Compound, Case, Theory, Remark, ¹⁷O C_Q [MHz], Asymmetry parameter η of the electric field gradient tensor
non-crystalline In–Ga–Zn oxide with [In]:[Ga]:[Zn] = 10:1:1, "O atom (bonded to 2 In and 1 Zn; 3.56 Å from the defect) at an O vacancy (charge 0; the missing O was bonded to 3 In; nearest metals In at 2.1 Å, In at 2.2 Å, In at 2.8 Å, In at 3.6 Å and In at 3.6 Å)", r²SCAN, such values missed their lab check; a learned potential made the glass; it may ionize in a larger cell; includes a lasting rearrangement of the glass, 4.78, 0.67